Computed values

formula  symmetry  case  theory  result
orthorhombic In2Ga3BAs6  Pmm2  -  PET-MAD-S 1.6 (machine-learned potential)  average volume per atom 23 Å^3/atom
tetragonal TaAu2Cu  P4/mmm  -  AM05  heat of formation -0.1 eV atom⁻¹
tetragonal SrGaInS4  P4/nbm  -  HSE06 hybrid DFT  theoretical VBM–CBM gap 3.4 eV
monoclinic cesium nitrite  Cm  -  r2SCAN meta-GGA  average volume per atom 24 Å^3/atom
trigonal HfPtS4  P-3m1  (0001) plane strained biaxially by -1%  HSE06+D3  theoretical lowest direct bandgap 2.253 eV; strain energy per atom 2.787 meV/atom; direction-averaged in-plane stress σip (positive for tension) -2.122 GPa
rhombohedral Ta2NbWS6  R3  -  r2SCAN meta-GGA  density of states N(E) averaged over approximately EF ± 0.2 eV 0.585 states/eV per atom; C11 88.58 GPa; C12 205.9 GPa; C13 139.0 GPa; C33 239.4 GPa; C44 113.6 GPa
W2N  P63/mmc  +1.6% biaxial strain in the (0001) plane, other dimensions held  PET-OMAD-S (machine-learned potential)  lowest zone-center optical phonon frequency (negative if imaginary) 90.85 cm-1
tetragonal MgMo2Si2  P4/mbm  -  HSE06 hybrid DFT  average volume per atom 14 Å^3/atom